DFT results

| Compound | Case | Functional | Remark | Result |
|---|---|---|---|---|
| 180° domain wall on the (010) plane of Pca2_1 HfO$_2$ | with the tetragonal pattern reversed and the polar layers in register, which is locally Pbca, strained across the polar axis by 0% along a and +3% along b | GGA-PBEsol | not checked against measurements | wall energy -6 mJ/m²; barrier for the whole wall to move one step (with oxygen crossing the cation plane) 254.3 mJ/m²; change in polarization across the wall (with oxygen crossing the cation plane) 136.6 μC/cm² |
| 180° domain wall on the (100) plane of Pca2_1 Hf$_{0.5}$Zr$_{0.5}$O$_2$ | with the tetragonal pattern kept and the polar layers in register, cations ordered in planes that alternate along a | GGA-PBEsol | not checked against measurements | wall energy 215 mJ/m²; barrier for the whole wall to move one step (with oxygen staying in its cation tetrahedron) 110.8 mJ/m²; change in polarization across the wall (with oxygen staying in its cation tetrahedron) 109.0 μC/cm² |
| 180° domain wall on the (100) plane of Pca2_1 ZrO$_2$ | with the tetragonal pattern reversed and the polar layers in register, at +1% biaxial strain across the polar axis | r²SCAN | not checked against measurements | wall energy 301.5 mJ/m²; barrier for the whole wall to move one step (with oxygen crossing the cation plane) 18.4 mJ/m²; change in polarization across the wall (with oxygen crossing the cation plane) 139.8 μC/cm² |